First-principles data

formula; space group; theory; result
Ca2AgIn8 intermetallic; P4/mmm; r2SCAN; "ε″ (interband, 0.5 eV) 101; ε″ (interband, 0.75 eV) 76; ε″ (interband, 1 eV) 51; ε″ (interband, 1.25 eV) 48; ε″ (interband, 1.5 eV) 37; ε″ (interband, 2 eV) 17"
Mg6IrIn2 intermetallic; Immm; r2SCAN; "iridium 5d occupation number per atom 8.7; EF-referenced center of mass of the occupied Ir 5d partial DOS -2.06 eV; indium 5s occupation number per atom 1.6; EF-referenced center of mass of the occupied In 5s partial DOS -5.72 eV; indium 5p occupation number per atom 3.5; EF-referenced center of mass of the occupied In 5p partial DOS -2.24 eV"